When a vanadium dopant on a Hf site in zircon-type HfSiO₄ (lowest formation energy configuration for each q) is calculated with r2SCAN meta-GGA (remark: the supercell may bias an open shell's anisotropy; not checked against measurements), the strain derivative of the defect formation energy, dE_f/dε, for biaxial tension in the (001) plane, q = -1, E_F at the VBM is 68 meV/%, the strain sensitivity of the defect formation energy under [100] uniaxial tensile stress, signed minimum over orientations (q = -1, Fermi level at VBM) is 9 meV/% and the strain coefficient of the formation energy (tension positive) for uniaxial loading along [100] with free lateral relaxation, most positive over orientations, charge -1, Fermi level at E_V is 56 meV/%.
When an O atom (in C11H10Co2O5; bonded to C, and to Ti of the surface; O-C 1.21 Å, O-surface Ti 2.08 Å) of the adsorbed product of the step CCTBA → CO* + C11H10Co2O5* (CCTBA dissociates at its Co-C bond) on bare TiN(100) (coverage 0.86 per nm²) is calculated with r2SCAN+rVV10 (remark: the product may have lower forms), the z − z(top heavy atom of the adsorbate-free surface) is 2.0 Å.
When a Ge vacancy complexed with an O interstitial in zinc-blende SiGe (space group F-43m) (ordered alloy, total magnetic moment 0 μB for q = 0 and 1 μB for q = -1, metastable configuration for q = -1) is calculated with HSE06 hybrid DFT (remark: such barriers missed their lab check, and real ones can be far lower), the classical electron capture barrier at charge 0 from the configuration coordinate diagram is 0.13 eV, the Marcus activation energy for electron capture by the defect in charge state 0 is 0.12 eV and the Marcus barrier for valence-band hole capture by the -1 charge state is 0.35 eV.
We ran r2SCAN meta-GGA on F_C substitutional defect at a 90° Shockley partial with Si core in SiC (space group F-43m) (Burgers vector 1/6⟨112⟩, line along ⟨110⟩, glide plane (111), core structure: glide set, with the double-period reconstruction, one defect per 12.3 Å of line) (remark: an electronic state is unsure) and found that its shortest bond length of F at the dislocation core in the +1 charge state is 1.71 Å, its q_Löwdin(F) at the dislocation core, defect charge q = +1 is -0.43 e, its distance from the dislocation core center to the most stable site, q = +1 is 0.8 Å and its excess Voronoi volume, in the undecorated dislocation core, of the lowest-energy site for defect charge +1 is 2.5 %.
We ran HSE06 hybrid DFT on a Si dangling bond (backed by three C) near the interface of nitrided SiO2 on the polar faces of 4H-SiC (0.7 Å into the 4H-SiC from interface 1, the Si face, (0001), of 4H-SiC against nitrided SiO2, total charge 0, reaction: Si-F + H2O → Si-OH + HF) (remark: one path at one site in one model; an end point may not be fully relaxed; not checked against measurements) and found that its transition state (TS) energy with the non-interacting neutral passivated defect and H₂O gas molecule as the reference is 1.77 eV and its E_FS relative to isolated neutral passivated site + H₂O(g) is 0.22 eV.
When an In atom (bonded to 5 O; 3.20 Å from the defect) at interstitial H (charge +1; as a hydroxyl; nearest metals In at 2.6 Å, Ga at 2.6 Å, In at 2.7 Å, In at 3.1 Å and In at 3.2 Å) in non-crystalline In–Ga–Zn oxide with [In]:[Ga]:[Zn] = 2:1:3 is calculated with r2SCAN meta-GGA (remark: such values missed their lab check, which had only other elements; a learned potential made the glass; includes a lasting rearrangement of the glass), the C_Q(¹¹⁵In) is -213 MHz and the asymmetry parameter η of the electric field gradient tensor is 0.86.
We ran BEEF-vdW on rev-vdW-DF2 geometries on an ordered monolayer of the silanetriol C4H12O3Si (O-H* + R-Si(OH)3 → O-Si(OH)2R* + H2O, R = butyl) on Si(111), with one OH on each top Si atom (2-molecule cell, 3.91 molecules/nm²) (remark: not checked against measurements; the silanes aren't cross-linked) and found that its average reaction energy per adsorbate (uncoated surface and gas as reference, negative = favourable) is -0.78 eV.
We ran HISS on a divacancy (V2) in Ge-I (total magnetization (μB): 1 for q = -1, 2 for q = -2) (remark: the spin is unsure) and found that its mass-weighted structural difference ΔQ = (Σ m_i ΔR_i²)^½ between charge states -1 and -2 is 3.29 amu^½ Å and its maximum atomic displacement between charge states -1 and -2 is 0.30 Å.
When an ordered monolayer of the thiol C10H5F17S (R-SH → RS* + ½ H2, R = 1H,1H,2H,2H-perfluorodecyl) on uncoated NiAl(110) substrate (2-molecule cell, 2.47 molecules/nm²) is calculated with rev-vdW-DF2 (remark: this kind of calculation missed its lab check; such changes were mostly too negative), the work function shift ΔΦ on coating is 0.07 eV.
We ran HSE06 ΔSCF on r2SCAN+rVV10 geometries on a surface O atom (bonded to H and 2 Al, and to Zn of the adsorbate; 0.1 Å above the adsorbate-free surface's top heavy atom) beside the adsorbed product of the step O-H* + O-ZnEt* → (O)2Zn* + C2H6 (earlier: ZnEt2 binds at O-H and loses Et as C2H6) on (0001)-oriented α-Al₂O₃ with its surface hydroxylated to 15.3 bridging OH per nm² (θ = 0.73 nm⁻²) (remark: its lab check passed, but had no case like this; the product may have lower forms) and found that its O 1s binding energy (referenced to the vacuum level of the adsorbate-free surface, calibrated to one measured line) is 536.96 eV and its ΔE_B(O 1s) relative to the substrate line is 2.81 eV.
We ran r2SCAN meta-GGA on cubic SrTiO₃ (Pm-3m) doped with F on 1.23% of the O sites (6.2×10²⁰ cm⁻³) (periodic dopants in the neutral charge state, lattice vectors of the r2SCAN-relaxed undoped host, spin-orbit effects omitted) (remark: not checked against measurements; forms that distort the whole host were lower) and found that its E_F − E_C (rigid-band approximation, undoped host at the same electron concentration) is 0.112 eV and its D(E_F) for rigid bands of the pure host at matched electron density is 9.3e+21 per eV per cm³.
When Si-site P at the commensurate tetragonal WSi₂(110)/TiN(111) heterointerface, N-terminated on the TiN side (substituting for Si on the interface plane, one solute atom per 0.71 nm², matched at 4:9 surface cells, rotated by 0.2°, TiN strained by 1.2% and 0.4%) is calculated with r2SCAN meta-GGA (remark: not checked against measurements; an idealized interface, with no sites tried inside the TiN), the energy change on moving the solute from a substitutional site in bulk WSi₂ to the segregation site is -0.43 eV.